Computed values

LiMnVO4 in Cmcm, temperature: 300, mass of: Li, mass: 63.5 / Boltzmann equation in PET-OMat, on a structure that the potential relaxed and DFT didn't, with Li's mass set to 63.5 / κ$_{C}$/(κ$_{P}$ + κ$_{C}$) at T = 300 K (MLIP-based phonon BTE, mass substitution on one element): 14.78 % / MLP-BTE ratio of four-phonon to total scattering for heat-conducting modes at T = 300 K, with the mass of one atomic species altered: 12.7 % / κ-weighted median phonon MFP at 300 K with mass substitution on one element (Boltzmann transport, ML force field): 12.3 nm / a-axis lattice thermal conductivity at 300 K (BTE, machine-learned potential, atomic mass of one element modified): 2.09 W/m·K / κ$_{ph}$,b (300 K, BTE with an ML potential, modified mass for one atomic species): 3.01 W/m·K / MLIP-based κ$_{ph}$ parallel to c at 300 K from the Peierls–Boltzmann equation, with one element assigned a different atomic mass: 3.10 W/m·K
potassium barium tantalum oxide K$_{2}$BaTa$_{2}$O$_{7}$ in I4/mmm, temperature: 300, mass of: K, mass: 137.3 / Boltzmann equation in PET-MAD, on a structure that the potential relaxed and DFT didn't, with K's mass set to 137.3 / κ$_{C}$/(κ$_{P}$ + κ$_{C}$) at T = 300 K (MLIP-based phonon BTE, mass substitution on one element): 7.93 % / MLP-BTE ratio of four-phonon to total scattering for heat-conducting modes at T = 300 K, with the mass of one atomic species altered: 7.9 % / κ-weighted median phonon MFP at 300 K with mass substitution on one element (Boltzmann transport, ML force field): 6.1 nm / a-axis lattice thermal conductivity at 300 K (BTE, machine-learned potential, atomic mass of one element modified): 5.59 W/m·K / κ$_{ph}$,b (300 K, BTE with an ML potential, modified mass for one atomic species): 5.59 W/m·K / MLIP-based κ$_{ph}$ parallel to c at 300 K from the Peierls–Boltzmann equation, with one element assigned a different atomic mass: 1.14 W/m·K